Computed values

bare TiN(100), reaction Mo(CO)6 → Mo(CO)5* + CO* at a full inhibitor layer of acetylacetone (enol) (bound by Hacac → C5H7O2* + ½ H2; 3.4 per nm²), 1.78 nm² cell; r²SCAN+rVV10 (remark: not checked against measurements); TS energy relative to separated reactants: 1.22 eV; ΔE_TS = E_TS(with inhibitor) − E_TS(without inhibitor), best site on each surface: 2.30 eV; ΔE_rxn (separated reactants → adsorbed products): 1.02 eV
a-SiO₂ with a surface OH coverage of 4.1 per nm², reaction O-H* + Cu(dmap)2 → O-Cu(dmap)* + Hdmap (Cu(dmap)2 = bis(1-dimethylamino-2-propoxo)copper), 1.45 nm² supercell, gas pressure 10 Pa; transition-state theory on rev-vdW-DF2//r²SCAN+rVV10 (remark: not checked against measurements; one patch of a glass that a learned potential made; the slab has a lower form); k_B T² d ln k_des/dT for the gaseous product at 250 °C: 0.77 eV; common logarithm of k_des in s⁻¹ for the volatile product at 250 °C: 11.8
bare Ru(0001), reaction Ru(tmm)(CO)3 → Ru(tmm)(CO)2* + CO* (Ru(tmm)(CO)3 = tricarbonyl(trimethylenemethane)ruthenium) at a full inhibitor layer of butylsilane (bound by SiH3(nBu) → SiC4H10* + H2; 6.3 per nm²), 1.57 nm² cell, gas at 10 Pa; transition-state theory on rev-vdW-DF2//r²SCAN+rVV10 (remark: not checked against measurements; from a constrained structure, not a true saddle; other bonds change too; the final products' energy is unknown; the inhibitors move aside, over an unknown barrier; the reference layer relaxed to a lower form; with estimated vibrations); lg(r_net / s⁻¹) per site, competing pathways excluded, T = 150 °C: -82.0; lg(r_net / s⁻¹) per site, competing pathways excluded, T = 250 °C: -66.6; lg(r_net / s⁻¹) per site, competing pathways excluded, T = 350 °C: -56.1
amorphous HfO2 with 6.7 OH per nm², reaction [C5H7O2]* + Hf(MeCp)2Me2 → Me* + [C5H7O2]Hf(MeCp)2Me* (Hf(MeCp)2Me2 = dimethylbis(methylcyclopentadienyl)hafnium) at a full inhibitor layer of acetylacetone (enol) (bound by Hacac + OH* → C5H7O2* + H2O; 3.3 per nm²), 1.19 nm² cell, gas at 10 Pa; transition-state theory on ωB97M-V//r²SCAN+rVV10 (remark: not checked against measurements; from a constrained structure, not a true saddle; one patch of a glass that a learned potential made; with estimated vibrations); Arrhenius activation energy referenced to the adsorbed state at 250 °C: 2.82 eV; log10 of the rate constant from the adsorbed state in s⁻¹ at 250 °C: -15.8; log10 of the reaction probability per surface collision at 250 °C: -27.3
bare Cu(111), reaction Ru(EtCp)2 → Ru(EtCp)* + EtCp* (Ru(EtCp)2 = bis(ethylcyclopentadienyl)ruthenium) at a full inhibitor layer of butanoic acid (bound by nPrCOOH → C4H7O2* + ½ H2; 6.1 per nm²), less one molecule per cell,, 1.48 nm² cell; optB88-vdW//r²SCAN+rVV10 (remark: not checked against measurements; a surface atom is drawn up, over an unknown barrier; from a constrained structure, not a true saddle; the inhibitors move aside, over an unknown barrier); TS energy relative to separated reactants: 3.56 eV; barrier height measured from the adsorbed state: 4.31 eV